CsMg4P2As (#123); GGA-PBEsol (remark: without LO-TO splitting); highest phonon wavenumber at q = 0 (without LO–TO splitting): 345 cm-1
AgAuCdGeTe4 (#82); PET-MAD-S 1.6 (machine-learned potential) (remark: without LO-TO splitting); highest phonon wavenumber at q = 0 (without LO–TO splitting): 202 cm-1
SnGeSi6 (#25), at 1 gigapascals; PET-OMAD-S (machine-learned potential) (remark: without LO-TO splitting); highest phonon wavenumber at q = 0 (without LO–TO splitting): 481 cm-1
platinum indium antimonide (Pt3InSb) (#187); MACE-MPA-0 (machine-learned potential) (remark: without LO-TO splitting); highest phonon wavenumber at q = 0 (without LO–TO splitting): 194 cm-1
Ba2Zn2SiPb (#187); vdW-DF (remark: without LO-TO splitting); highest phonon wavenumber at q = 0 (without LO–TO splitting): 202 cm-1
tungsten chromium silicide (W2Cr3Si) (#38); GGA-PBEsol (remark: without LO-TO splitting); highest phonon wavenumber at q = 0 (without LO–TO splitting): 359 cm-1
ZrSi2O6 (#162); DFT-LDA (remark: without LO-TO splitting); highest phonon wavenumber at q = 0 (without LO–TO splitting): 826 cm-1
L12 TiCo3 (#221); GGA-PBEsol (remark: doubtful: the run may have ended in a false, metastable or unconverged electronic or spin state; without LO-TO splitting); highest phonon wavenumber at q = 0 (without LO–TO splitting): 297 cm-1
GaAlO2 (R-3m), +2.4% uniaxial strain along [1-100], other dimensions held; HSE (remark: without LO-TO splitting); highest phonon wavenumber at q = 0 (without LO–TO splitting): 716 cm-1
intermetallic FeNi3Al4 (#123), under biaxial strain of +2.4% in the (100) plane; GGA-PBEsol (remark: without LO-TO splitting); highest phonon wavenumber at q = 0 (without LO–TO splitting): 345 cm-1
FeRh2In (P4/mmm), at 9 GPa; HSE (remark: without LO-TO splitting); highest phonon wavenumber at q = 0 (without LO–TO splitting): 277 cm-1
MgCdSSe (#156), at 8 gigapascals; r²SCAN (remark: without LO-TO splitting); highest phonon wavenumber at q = 0 (without LO–TO splitting): 387 cm-1